DFT results

Formula; Symmetry; Case; Functional; Remark; V/N [A^3/atom]
N4YZr3; #194; -; r2SCAN; -; 12.6
BMn6Si2; #189; spins alternating (0001) planes; PBEsol; -; 10.4
C4SiTa2Ti; #156; P3m1 order with 10% unlike pairs; MACE-MPA-0 (machine-learned potential); -; 12.9
CsAlS2; C2/c; -2.25% uniaxial strain along [010]; HSE06; -; 31.5
Li7Mg5Ni4Ag2; Cm; -0.5% biaxial strain in the (001) plane; PET-OMAD-S (machine-learned potential); -; 14.7
As2Pd5Sn; #71; -; r2SCAN+rVV10; -; 16.7
NaPbSb; #186; -; PBEsol; -; 31.5
AsCoO6Sr2; #87; -; PET-OMat-S (machine-learned potential); not the ground state; 11.8
CoMoNb; #8; I4mm order; PBEsol; -; 14.2
NiRhRu4; #156; at 2.5 GPa; HSE06; -; 12.8
TiSiC2; P63mc; -; PBEsol; -; 11.6
AgNb8; #139; -; PBEsol; -; 17.5
AsBa2BiO2Te3; #8; -; PBEsol; -; 27.8
Zn3In2Se6; R3; +1.5% uniaxial strain along [11-20]; HSE06; -; 26.2
La4OsRhFe2Si8; Cm; -; r2SCAN; -; 18.6
C2HgN2Te2; C2/m; -; r2SCAN+D3(BJ); -; 25.1